DFT results

When CuBiS2 (100) (space group No. 43) (3.8 Å film) is calculated with DFT (LDA) (remark: doubtful: it includes the strain energy of another functional's geometry), the surface energy σ is 0.3 J m-2.

We ran BEEF-vdW on the (10-10) surface of Ti3Co2Cu (space group P-3m1) (3.6 Å film) (remark: doubtful: it includes the strain energy of another functional's geometry) and found that its surface energy σ is 2.1 J m-2.

When the (010) surface of La3Co2Ge4 (space group C2/m) (6.2 Å film) is calculated with BEEF-vdW (remark: doubtful: it includes the strain energy of another functional's geometry), the surface energy σ is 1.2 J m-2.

When BaSr2CrF8 (110) (space group No. 2) (10.6 Å film) is calculated with HISS (remark: doubtful: it includes the strain energy of another functional's geometry), the surface energy σ is 0.3 J m-2.

When the (001) surface of CoTeO3 (space group Pnma) (5.3 Å film) is calculated with HISS (remark: not the ground state; doubtful: it includes the strain energy of another functional's geometry), the surface energy σ is 0.3 J m-2.

When Sc6NiGa5 (010) (space group No. 65) (13.9 Å film) is calculated with BEEF-vdW (remark: doubtful: it includes the strain energy of another functional's geometry), the surface energy σ is 1.2 J m-2.

When the (110) surface of HfTa3WC5 (space group I4mm) (4.5 Å film) is calculated with DFT-r2SCAN, the surface energy σ is 1.7 J m-2.

When the (11-20) surface of Hf4C2AsS (space group P-6m2) (8.4 Å film) is calculated with r2SCAN+SOC (remark: doubtful: it includes the strain energy of another functional's geometry), the surface energy σ is 2.3 J m-2.

We ran DFT (LDA) on ScTiIrNi (110) (space group No. 216) (10.9 Å film) (remark: doubtful: it includes the strain energy of another functional's geometry) and found that its surface energy σ is 1.9 J m-2.

We ran DFT-r2SCAN on Ca2Ni2GaC (100) (space group No. 71) (6.0 Å film) and found that its surface energy σ is 1.4 J m-2.

We ran DFT-HSE06 on the (010) surface of Hf5ZrRu6 (space group Cmmm) (13.6 Å film) (remark: doubtful: it includes the strain energy of another functional's geometry) and found that its surface energy σ is 2.7 J m-2.

When BaRh2GaAs (100) (space group No. 107) (4.2 Å film) is calculated with SevenNet-0 (machine-learned potential), the surface energy σ is 1.0 J m-2.

When the (100) surface of AgCu6 (space group Immm) (5.3 Å film) is calculated with DFT-HSE06 (remark: doubtful: it includes the strain energy of another functional's geometry), the surface energy σ is 1.4 J m-2.

We ran DFT-HSE06 on Cs2Po5 (001) (space group No. 12) (15.9 Å film) (remark: doubtful: it includes the strain energy of another functional's geometry) and found that its surface energy σ is 0.1 J m-2.

We ran DFT-r2SCAN on the (100) surface of BaSbO2Cl (space group Cmcm) (11.6 Å film) and found that its surface energy σ is 0.8 J m-2.

When perovskite LuGaO3 (100) (space group No. 62) (11.0 Å film) is calculated with r2SCAN+D4, the surface energy σ is 1.7 J m-2.

When K4AgCl5 (110) (space group No. 79) (13.5 Å film) is calculated with DFT-HSE06, the surface energy σ is 0.2 J m-2.

We ran DFT-PBEsol on K2SnBr4 (110) (space group No. 12) (8.1 Å film) and found that its surface energy σ is 0.1 J m-2.

We ran DFT-r2SCAN on the (110) surface of LaPt (space group Fm-3m) (8.4 Å film) and found that its surface energy σ is 1.1 J m-2.

We ran DFT-r2SCAN on BaPtGe (001) (space group No. 198) (13.5 Å film) and found that its surface energy σ is 1.0 J m-2.

When PtSbSe (001) (space group No. 198) (12.7 Å film) is calculated with MACE-MPA-0 (machine-learned potential), the surface energy σ is 0.4 J m-2.

When TaAu (110) (space group No. 123) (12.2 Å film) is calculated with DFT (LDA) (remark: doubtful: it includes the strain energy of another functional's geometry), the surface energy σ is 2.3 J m-2.

When the (110) surface of CaIr2Sn2 (space group P4/nmm) (6.5 Å film) is calculated with DFT-PBEsol, the surface energy σ is 1.2 J m-2.

We ran PET-OMat-S (machine-learned potential) on PtAu4Ag4 (100) (space group No. 139) (8.5 Å film) and found that its surface energy σ is 0.9 J m-2.